{"formula": "S/ZrN(100) with 2.4 S atoms nm⁻² adsorbed on the originally clean surface", "case": "reaction H2S(g) → S(surface) + H2(g), A = 0.84 nm² per surface cell", "xc": "rev-vdW-DF2//r2SCAN+rVV10", "remark": "not checked against measurements", "ΔE_r averaged over coverage from 0 to this value [eV]": -1.41}
{"formula": "ligand-exchange pathway from RuCl4 + SiH2I2 to RuCl3I + SiH2ClI in the gas phase", "xc": "PW6B95-D3(BJ)//ωB97X-D3(BJ)", "remark": "not checked against measurements; a ground state's spin is unsure; part of the path wasn't followed, so the barrier may be higher", "ΔH‡(298 K) relative to separated reactants on the singlet surface [kJ/mol]": 52.3}
{"formula": "In(CH3)3·HN(CH3)2 adduct preceding gas-phase protolysis to In(N(CH3)2)(CH3)2 and CH4", "case": "in the singlet electronic state", "xc": "ωB97X-D3(BJ)", "entropy with respect to the infinitely separated reactants (298 K, 1 bar) [J/(mol K)]": -170.3, "sum of Hirshfeld atomic charges Σq over the fragment from reactant 1 [e]": -0.25}
{"formula": "GaN (gallium(III) nitride)", "case": "Sr replacing Ga (SrGa), charge +1, spin 1, about Cs symmetry, nucleus: Sr with 5 N at 2.30 to 3.00 Å, part of the defect, 2.34 Å from the atom with the most spin", "xc": "DD-PBE0 on HSE06 geometries", "remark": "rough, as it's sensitive to the k-mesh; the isotropic part lacks core polarization", "strontium-87 Fermi-contact hyperfine coupling [MHz]": -14.0, "b(⁸⁷Sr) (hyperfine convention A∥ = a + 2b) [MHz]": -5.08}
{"formula": "Pd(111) slab, initially bare, with F surface coverage of 7.6 atoms per square nanometre", "case": "reaction HF(g) → F(surface) + 1/2 H2(g), A = 0.79 nm² per surface cell", "xc": "r2SCAN+rVV10", "remark": "this method missed its lab check; a rebuilt layer, which a real surface needn't reach; its electronic state is in doubt; r2SCAN+rVV10's magnetism here may be an artefact", "ΔE_r averaged over coverage from 0 to this value [eV]": 0.43}
{"formula": "otherwise H-covered Ge(111)", "case": "reaction Cl* + H* → HCl(g) (recombinative desorption) at two neighbouring top atoms (Ge-Cl and Sn-H), 1.25 nm² cell", "xc": "r2SCAN+rVV10", "remark": "not checked against measurements", "net reaction energy to the desorbed, separated products [eV]": 1.97}
{"formula": "cubic Mo (molybdenum)", "sg": "Im-3m, no. 229", "case": "substitutional-interstitial Ag-O pair (Ag on the Mo site), 108-site supercell, pair distance 2.11 Å, no shared host neighbors, O coordinated to 5 Mo", "xc": "PBEsol on rescaled r2SCAN geometries", "remark": "not checked against measurements; the interaction reaches far, so further shells and periodic images may matter", "pair binding energy (positive when binding is favorable) [eV]": 0.121}
{"formula": "Lu-doped layered hexagonal GaN (33.3% of cation sites, layers held flat)", "case": "in-plane lattice fixed to that of wurtzite (0001) at -3% biaxial strain, one Ga32Lu16N48 special quasirandom structure", "xc": "r2SCAN+rVV10", "Q_Bader(Ga), mean [e]": 1.58, "Q_Bader(Lu), mean [e]": 1.96, "Q_Bader(N), mean [e]": -1.71}
{"formula": "Rh(cyclo-CH2CHCHCHCHCH)* → Rh* + cyclo-CH2CHCHCHCHCH* on Rh(100)", "xc": "harmonic transition-state theory on RPBE//rev-vdW-DF2", "common logarithm of the rate constant of the back reaction in s⁻¹ per site, at 300 °C and unit coverages": 7.8}
{"formula": "CHOH/Ru(0001) precovered with p-cymene at a density of 0.6 nm⁻²", "case": "1.59 nm² cell, cymene: p-cymene", "xc": "RPBE//rev-vdW-DF2", "remark": "the same calculation in rev-vdW-DF2 missed its lab check on clean surfaces; an adsorbed state may be short-lived", "reaction energy to form it from the gases CH4, H2O and H2 [eV]": 2.15}
{"formula": "trigonal Ta2N (ditantalum nitride)", "sg": "P-31m, no. 162", "case": "Cd diffusion via vacancies, on the Ta sublattice, in a pair with one Ta vacancy", "xc": "DFT-r2SCAN", "remark": "not checked against measurements", "E_b(solute–vacancy), with E_b > 0 for attraction [eV]": 0.44}
{"formula": "a-InGaZnO (In:Ga:Zn = 2:1:2)", "case": "O atom (bonded to 4 In; 3.40 Å from the defect) at an O vacancy holding two H (charge 0; as two H on metals; the missing O was bonded to 1 In, 1 Ga and 1 Zn; nearest metals Ga at 1.7 Å, Zn at 2.1 Å, In at 2.2 Å, Zn at 3.4 Å and Ga at 3.5 Å)", "xc": "DFT-r2SCAN", "remark": "such values missed their lab check; a learned potential made the glass", "¹⁷O quadrupolar coupling constant C_Q [MHz]": -2.53, "electric field gradient asymmetry parameter": 0.89}
{"formula": "cubic ordered In0.25Al0.75As", "sg": "P-43m, no. 215", "case": "Y replacing In (YIn), ordered alloy", "xc": "DFT-HSE06", "stable dopant charge state q (the only one) [e]": 0.00}
{"formula": "Si(111) slab with every first-layer Si singly terminated by H", "case": "C atom (in CH3; bonded to 3 H, and to Si of the surface) of reacted CH2 (turned into CH3 (with H from the slab, on Si)), adsorbate coverage of 0.87 per nm²", "xc": "r2SCAN ΔSCF on r2SCAN+rVV10 geometries", "remark": "not checked against measurements; other products may be lower", "C 1s binding energy shift relative to C bonded to 4 H in gas-phase CH4 [eV]": -2.09, "initial-state term of ΔE_B(C 1s) relative to C attached to 4 H in CH4 gas [eV]": 0.69, "electronic relaxation part of the carbon 1s XPS shift, referenced to C attached to 4 H in CH4 vapour [eV]": -2.78}
{"formula": "orthorhombic germanium monoselenide", "case": "Pb replacing Ge (PbGe)", "xc": "r2SCAN+rVV10", "shortest Pb–Se bond length, q = 0 [Å]": 2.84, "Pb off-site displacement, q = 0 [Å]": 0.31}
{"formula": "V_Ga near the Al2SiO5/(0001)-oriented GaN interface", "case": "3.5 Å into GaN from interface 1, Ga-face GaN (0001) / Al2SiO5, 4-fold N coordination", "xc": "DFT-HSE06", "remark": "one site in one model; this method missed its lab check", "isotropic N-14 hyperfine coupling constant of the atom with the largest spin density, charge state 0 [MHz]": 11.7}